W substituting for vanadium (W_V) (next to 4 C and 2 N) in V2CN [P4/mmm, No. 123] (site fraction 1/16) was studied in SevenNet-0 (machine-learned potential), where its substitution energy equals 1.10 eV. Ga substituting for In (Ga_In) in indium(III) fluoride [R-3c, No. 167] (site fraction 1/8) was studied in optB88-vdW, where its substitution energy equals -0.29 eV. Within SevenNet-l3i5 (machine-learned potential), F substituting for O (F_O) (next to 1 Ga) in ZnTlGaO4 [R3m, No. 160] (site fraction 1/16) is found to have a substitution energy of -1.13 eV. Sb substituting for S (Sb_S) in TaMoS2Se2 [P-6m2, No. 187] (ε_biaxial = -3%, strain plane (0001) in the ordered-cell basis, doping level 1/8) was studied in rev-vdW-DF2, where its substitution energy equals 2.61 eV. In substituting for Ag (In_Ag) in KMo2AgC2 [P-6m2, No. 187] (site fraction 1/4) was studied in RPBE (remark: doubtful: it includes the strain energy of another functional's geometry), where its substitution energy equals -1.00 eV. Ga substituting for Si (site 7 of 7) in GeSi7 [Pm] (1 in 28) was studied in PET-OMat-S (machine-learned potential), where its substitution energy equals 0.36 eV. Within DFT (PBEsol), N substituting for S in PtS [P42/mmc] (1 in 16) is found to have a substitution energy of 2.90 eV. W substituting for Mo (W_Mo) in 2H-molybdenum diselenide (site fraction 1/8) was studied in PET-OMat-S+D3(BJ) (machine-learned potential), where its substitution energy equals 0.39 eV.